DFT results

Task: estimate the r2SCAN+rVV10//rev-vdW-DF2 result for CH2OH adsorbed on Ru(10-15) precovered with 1.8 (Cp) per nm² (1.69 nm² cell) (remark: the same calculation in rev-vdW-DF2 missed its lab check on clean surfaces).
Answer: formation energy (against CH4(g), H2O(g) and H2(g)) 0.71 eV

Q: What does r²SCAN give for an O atom (bonded to 2 In and 2 Zn; 2.52 Å from the defect) at an O vacancy holding two H (charge 0; as two H on metals; the missing O was bonded to 1 Ga and 3 Zn; nearest metals Ga at 1.6 Å, Zn at 2.1 Å, Zn at 2.2 Å, Zn at 2.7 Å and Zn at 3.4 Å) in amorphous oxide with a metal composition of In:Ga:Zn = 1:3:6 (remark: not checked against measurements; a learned potential made the glass; with the core hole its sign may differ)?
A: The initial-state O 1s binding-energy shift (relative to its element's mean in the defect-free film) is -0.19 eV and the initial-state O 1s binding-energy shift (relative to the same atom without the defect) is -0.11 eV.

Q: What does LAK on r2SCAN geometries give for an In atom (bonded to 6 O; to 5 O without the defect; 2.20 Å from the defect) at an O vacancy (charge +2; the missing O was bonded to 4 In; nearest metals In at 2.1 Å, In at 2.2 Å, In at 2.5 Å, In at 2.7 Å and In at 3.0 Å) in amorphous oxide with a metal composition of In:Ga:Zn = 10:1:1 (remark: such values missed their lab check, which had only other elements; a learned potential made the glass; includes a lasting rearrangement of the glass)?
A: The quadrupole coupling C_Q of ¹¹⁵In is -157 MHz.

Task: estimate the HSE06 on r2SCAN geometries result for an O atom (bonded to 3 Ga; 2.47 Å from the defect) at an O vacancy with one H 2.0 Å away (charge -1; as H on metal; the missing O was bonded to 2 Ga and 2 Zn; the metals nearest to the vacant site are Ga at 1.5 Å, Zn at 1.6 Å, Ga at 2.0 Å, Zn at 2.7 Å and Zn at 2.8 Å) in amorphous Ga-Zn-O with Ga:Zn = 2:1 (remark: such values missed their lab check; a learned potential made the glass; metals trap two of the electrons).
Answer: quadrupole coupling C_Q of ¹⁷O 5.28 MHz

Q: What does r2SCAN+rVV10 give for the band of the symmetric C-H stretch of CH3 bonded to two Zn (one mode per cell) at the reacting site after the step AlMe2* → AlMe* + Me* (earlier: AlMe3 monomer dissociates at its bond to Me) on bare a-InGaZnO4 (amorphous InGaZnO4) surface (1.2 nm² cell) (remark: not checked against measurements; one small patch, and a learned potential made the glass; the product may have lower forms)?
A: The infrared intensity (per cell, field normal to the surface) is 0.6 km/mol.

Q: What does DD-PBE0 on HSE06 geometries give for the complex formed by C replacing O and Ge replacing Zr in monoclinic zirconium(IV) oxide (P21/c) (charge -1, spin 1/2, on the O site with 4 Zr at a mean 2.21 Å, about C1 symmetry, nucleus: O with 3 Zr at 2.08 to 2.15 Å, 2.61 Å from the atom with the most spin) (remark: this charge is never the stable one)?
A: The isotropic ¹⁷O hyperfine coupling a is -23.0 MHz, the axial ¹⁷O hyperfine coupling b (A∥ = a + 2b) is -11.4 MHz, the quadrupole coupling eQVzz/h of ¹⁷O is 1.42 MHz and the net spin on the atom (in its Voronoi cell) is 0.071 electrons.

Q: What does LC-ωPBE-D3(BJ)/SMD//B3LYP-D4 give for the aqueous cleavage of the Si-Si bond of SiF2-Si on an edge of a ten-atom cage cut from silicon and capped with H, as on a (100) face (a cluster model of silicon) by acid hydrolysis with H3O⁺ (3 further explicit waters, etchant at 1 mol/L, associative path) (remark: this method missed its lab check; rough, as its top isn't a saddle; probably too high, as the hydronium must stay beside the bond)?
A: The Gibbs energy barrier at 25 °C (largest rise from the reactants or any minimum reached first) is 154.8 kJ/mol and the log10 of the Eyring rate per bond in s⁻¹ (25 °C, 1 mol/L of etchant) is -14.3.

Q: What does r²SCAN give for an O atom (bonded to 3 In and 1 Ga; 2.83 Å from the defect) at an O vacancy with one H 2.1 Å away (charge -1; as H on metal; the missing O was bonded to 3 Ga; the metals nearest to the vacant site are Ga at 1.7 Å, In at 1.7 Å, Ga at 2.7 Å, Ga at 3.3 Å and Ga at 3.4 Å) in amorphous In-Ga oxide (In:Ga = 1:1) (remark: not checked against measurements; a learned potential made the glass; metals trap two of the electrons, and in HSE06 such forms are almost never as stable as charge +1; includes a lasting rearrangement of the glass; without the cell's charged background, about 0.2 eV higher per unit of positive charge; with the core hole its sign may differ)?
A: The initial-state O 1s binding-energy shift (relative to its element's mean in the defect-free film) is 0.25 eV and the initial-state O 1s binding-energy shift (relative to the same atom without the defect) is -0.39 eV.

Q: What does B3LYP-D4/C-PCM give for the aqueous cleavage of the Si-O bond of Si(C(CH3)3)(CH3)2-OSiH3 (a cluster model of a silylated oxide or low-k film) by HF (3 further explicit waters, etchant at 1 mol/L, direct path with no adduct) (remark: this method missed its lab check)?
A: The Gibbs energy rise at 25 °C (between the two points that set ωB97M-V's barrier) is 136.1 kJ/mol.

Q: What does r2SCAN+rVV10 give for the etch step *HfF5 + HF(g) → *HfF5-F + H (on 1 O) (HF splitting its H-F bond) on F-covered amorphous HfO2 (6.7 F atoms/nm²) (at a site where one Hf atom starts bonded to F at 1.89, F at 2.06, F at 2.09, F at 2.15, F at 2.16, O at 1.96 Å, 1.19 nm² cell) (remark: one patch of a glass that a learned potential made; one site of one small amorphous model; the surface is metastable, as it has a lower form)?
A: The zero-point correction to the activation barrier (from the adsorbed state) is -0.09 eV, the zero-point correction to the transition-state energy (relative to the separated reactants) is -0.02 eV, the zero-point correction to the adsorption energy before reaction is 0.08 eV and the zero-point correction to the reaction energy (from the separated reactants to the product) is 0.08 eV.

Task: estimate the HSE result for defect complex V_O + 2 H near the heterointerface of an amorphous HfO2 film on amorphous SiO2 (1.2 Å into the amorphous HfO2 from interface 1) (remark: one site in one model).
Answer: net spin moment (charge state +2) 0.00 μB

Q: What does rev-vdW-DF2 give for Al(CH3CH(CH2)CH3)2Br* ⟶ Al(CH3CH(CH2)CH3)2* + Br* over Al-terminated D023-ZrAl3(110) (remark: a lower path, on which other bonds change too, may exist)?
A: The Al-Br distance in the transition state (breaking bond) is 2.94 Å, the magnitude of the transition state's imaginary frequency (rigid slab) is 22 cm-1, the net Bader charge on the adsorbate in the transition state is -0.93 e and the zero-point correction to the forward barrier is -0.01 eV.

Q: What does LC-ωPBE-D3(BJ)/SMD//B3LYP-D4 give for aqueous-phase Si–O bond cleavage by H2O in a Si(CH3)F2-OSiH3 cluster model of low-k organosilicate glass (3 further explicit waters, in pure water, associative path) (remark: this method missed its lab check)?
A: The Gibbs energy barrier at 25 °C (largest rise from the reactants or any minimum reached first) is 70.4 kJ/mol and the log10 of the Eyring rate per bond in s⁻¹ (25 °C, in pure water) is 0.5.

Q: What does LC-ωPBE-D3(BJ)/SMD//B3LYP-D4 with no outer waters give for the aqueous conversion of [Pb(H3SiO4)(OH)(H2O)2] (seesaw, singlet, ligand bound by 1 O, protonated at O ×3) to [Pb(H3SiO4)(OH)(H2O)] (trigonal pyramidal, singlet, ligand bound by 1 O, protonated at O ×3) (balanced by liquid water; ligand, in any protonation state: silicate) (remark: not checked against measurements)?
A: The standard Gibbs energy change at 25 °C is -8.1 kJ/mol.

Q: What does rev-vdW-DF2 give for an adlayer of atomic Ni on Ni/Si-terminated NiSi(010) (axes b < a < c) (1.16 nm² cell) (remark: not checked against measurements; the surface itself rearranges)?
A: The mean formation energy per adsorbate (3.5 per nm², against Ni(s)) is -0.46 eV and the mean formation energy per adsorbate (6.9 per nm², against Ni(s)) is -0.34 eV.

Q: What does optB88-vdW//rev-vdW-DF2 give for CH3CH2I* → C2H5* + I* on Rh(111) with 1.3 hfac ligands per nm² preadsorbed (1.57 nm² cell, hfac: hexafluoroacetylacetonate) (remark: the same calculation in rev-vdW-DF2 missed its lab check on clean surfaces' barriers; further bonds break past the saddle)?
A: The activation barrier from the adsorbed reactant is 0.32 eV and the reverse activation barrier from the separately adsorbed products is 1.51 eV.

Task: estimate the TASK on r2SCAN geometries result for Mo-doped rutile GeO2 (P42/mnm) with 2.08% of the Ge sites substituted (7.5×10²⁰ cm⁻³) (periodic array of neutral dopants, at the undoped r2SCAN lattice, no spin-orbit coupling) (remark: not checked against measurements).
Answer: dopant scattering potential for electrons (rms matrix element times cell volume, between states 0.62 Å⁻¹ apart and 1.07 eV from the band edge) 35 eV Å³

Task: estimate the r2SCAN+rVV10 result for the band of the symmetric Zr-C stretch of CH bonded to two C and Zr (mixed with the skeletal bend at Zr bonded to five C, two N and O; one mode per cell) at the reacting site after the step O-SiMe3* + ZrCp(NMe2)3 → O-Zr(C5H5)(NMe2)2* + SiMe3(NMe2) (earlier: SiMe3(NMe2) binds at O-H and loses NMe2 as HNMe2) on α-cristobalite SiO2(101) surface with 4.9 single silanol groups per nm² (1.6 nm² cell) (remark: the product may have lower forms; less sure, as it couples to atoms that were held).
Answer: share of the named motion in the band 48 %

Task: estimate the RPBE result for Nb_Ni at the 1/2⟨110⟩ edge dislocation in Ni (nickel) (Fm-3m) (Burgers vector 1/2⟨110⟩, line along ⟨112⟩, glide plane (111), one defect per 8.7 Å of line) (remark: the same calculation in r2SCAN missed its lab check).
Answer: binding energy to the dislocation (positive if they attract) 0.45 eV

Q: What does HISS give for the complex formed by C replacing O and the H interstitial in cubic diindium trioxide (net spin 1 μB at charge 0 and 0 μB at charge -1) (remark: one charge is never the lowest (negative U); the carrier changes its orbital on the way; such barriers missed their lab check, and real ones can be far lower)?
A: The classical capture barrier from the configuration-coordinate curves (electron capture at charge 0) is 0.07 eV and the Marcus capture barrier (electron capture at charge 0) is 0.03 eV.

Q: What does r²SCAN give for S on C's site at the C core of the 30° Shockley partial in SiC (F-43m) (Burgers vector 1/6⟨112⟩, line along ⟨110⟩, glide plane (111), core structure: glide set, with its core atoms paired along the line, one defect per 12.3 Å of line) (remark: not checked against measurements)?
A: The transition level above the bulk valence band (+1/0, at the core) is 0.94 eV.

Task: estimate the DD-PBE0 on HSE06 geometries result for the complex formed by F replacing O and Hf replacing Al in θ-aluminum(III) oxide (charge -1, spin 1/2, on the O site with 3 Al at a mean 1.83 Å and the Al site with 6 O at a mean 1.93 Å, about C1 symmetry, nucleus: Al with 3 O at 1.80 to 1.89 Å, 2.8 Å from the atom with the most spin).
Answer: quadrupole coupling eQVzz/h of ²⁷Al -12.2 MHz and net spin on the atom (in its Voronoi cell) 0.083 electrons

Task: estimate the transition-state theory on r2SCAN+rVV10 result for one NH3 molecule in a-SiOₓ (x = 1.5, Si44O66 model) (at one cell's bottleneck, in a ring of 9 Si and 6 O atoms, centred 1.85 Å from the nearest atom of the undisturbed glass, closest contact H to O 1.90 Å) (remark: not checked against measurements; the glass is a bond-switching model; may hold only below about 10^3 Pa; for the intact gas, which may also react with the glass; uncertain by an order of magnitude or more; a real film may be far more permeable).
Answer: log10 of the permeability in mol/(m s Pa) (that cell's, dilute gas, 25 °C) -30.3

Q: What does scalar-relativistic r2SCAN give for a two-atom system of uncharged Os and Ir in free space (lowest electronic state found, spin-unrestricted)?
A: The expectation value of S² (1.6 Å apart) is 0.76, the expectation value of S² (1.8 Å apart) is 3.78 and the expectation value of S² (2 Å apart) is 8.81.

Q: What does DD-r2SCAN give for Ca on Ga's site next to a vacancy of Ga in wurtzite GaN (P63mc) (net spin 1 μB at charge +1 and 0 μB at charge 0) (remark: the same atoms are lower as another defect; such values missed their lab check)?
A: The vertical emission energy if radiative (electron capture at charge +1) is 1.75 eV, the vertical photoionization energy (electron release from charge 0) is 3.09 eV, the vertical emission energy if radiative (hole capture at charge 0) is 0.60 eV and the vertical photoionization energy (hole release from charge +1) is 1.94 eV.

Task: estimate the r2SCAN+rVV10//rev-vdW-DF2 result for the reaction Ni(dmap)* → Ni* + dmap* on Al-terminated Ni2Al3(10-11) (dmap: 1-dimethylamino-2-propoxide) (remark: this method puts whole depositions too far uphill).
Answer: reaction energy (each species adsorbed separately) 0.34 eV

Task: estimate the optB86b-vdW on r2SCAN geometries result for vacancy-mediated migration of Pd in TiSi2 (titanium disilicide) (Cmcm) (on Si's site, paired with a vacancy of Si, axes a < c < b) (remark: not checked against measurements).
Answer: solute-vacancy binding energy (positive if they attract) -0.20 eV

Q: What does rev-vdW-DF2 give for the band of the bend of GeH bonded to three Ge (2 modes per cell) at the reacting site after the step SiH4(g) → SiH3* + H* (at the two atoms of one dimer (bare Ge and bare Ge)) on otherwise Cl-terminated Ge(001)-2×1 (2.6 nm² cell) (remark: not checked against measurements; the product may have lower forms)?
A: The infrared intensity (per cell, field normal to the surface) is 0.4 km/mol.

Q: What does GGA-PBEsol give for a single Al atom adsorbed on the Mo(110) surface at a biaxial tensile strain of 1.5% (remark: not checked against measurements)?
A: The hopping diffusion barrier in the easiest direction is 0.467 eV.

Task: estimate the r²SCAN result for an O atom (bonded to 2 Ga and 1 Zn; 3.61 Å from the defect) at an O vacancy (charge +2; the missing O was bonded to 2 Ga and 1 Zn; nearest metals Ga at 1.6 Å, Ga at 2.0 Å, Zn at 2.0 Å, Zn at 3.0 Å and Zn at 3.4 Å) in amorphous Ga-Zn-O with Ga:Zn = 1:1 (remark: not checked against measurements; a learned potential made the glass; includes a lasting rearrangement of the glass; without the cell's charged background, about 0.2 eV higher per unit of positive charge; with the core hole its sign may differ).
Answer: initial-state O 1s binding-energy shift (relative to its element's mean in the defect-free film) 0.05 eV and initial-state O 1s binding-energy shift (relative to the same atom without the defect) 0.02 eV

Q: What does LAK on r2SCAN geometries give for an O atom (neighbours Ga at 1.80 Å (which has 4 O), Ga at 1.83 Å (4 O); 2.56 Å from the defect) at interstitial H (charge -1; as H on metal; nearest metals Ga at 1.7 Å, Zn at 1.9 Å, Ga at 2.5 Å, Ga at 2.6 Å and Ga at 3.2 Å) in amorphous In-Ga-Zn oxide (In:Ga:Zn = 1:4:1) (remark: such values missed their lab check; a learned potential made the glass; usually not the lowest form at this charge)?
A: The quadrupole coupling C_Q of ¹⁷O is -5.87 MHz and the field-gradient asymmetry η is 0.43.

Q: What does PBEsol ΔSCF on HSE06 geometries give for an In atom (bonded to 4 O at 2.02 to 2.15 Å; 2.9 Å from the defect's centre; 2.5 Å into the amorphous InGa3Zn2O8 from the interface) at an O vacancy with added N (charge +4; spin moment 1 μB; at the interface) in a stack of amorphous HfO2 on amorphous InGa3Zn2O8 (remark: atoms' shifts narrowly missed their lab check; one small model of the interface; includes a wider rearrangement of the stack; atoms move off their sites)?
A: The initial-state part of the In 3d shift (relative to the same atom without the defect) is 0.64 eV and the final-state (screening) part of the In 3d shift (relative to the same atom without the defect) is 0.02 eV.